According to r2SCAN, an O atom (bonded to 1 In, 1 Ga and 2 Zn; 2.90 Å from the defect) at an O vacancy holding one H (charge +1; as H on metal; the missing O was bonded to 1 Ga and 3 Zn; nearest metals Ga at 1.7 Å, Zn at 2.0 Å, Zn at 2.1 Å, Zn at 2.6 Å and Zn at 3.4 Å) in amorphous In-Ga-Zn-O (In:Ga:Zn = 1:3:6) (remark: not checked against measurements; a learned potential made the glass; without the cell's charged background, about 0.2 eV higher per unit of positive charge; with the core hole its sign may differ) has an initial-state O 1s binding-energy shift (relative to its element's mean in the defect-free film) of 0.18 eV and an initial-state O 1s binding-energy shift (relative to the same atom without the defect) of 0.09 eV. According to G₀W₀@r²SCAN + r²SCAN relaxation energies, Re on Zr's site in ZrSiO4 (space group I41/amd) (remark: spin-orbit coupling matters here, and is left out; less sure for a partly filled d or f shell; a charge may not be stable; the carriers may be the host's own; the host's gap may be too narrow; not converged with the cell's size; not checked against measurements) has a transition level above valence band (-2/-3) of 6.80 eV.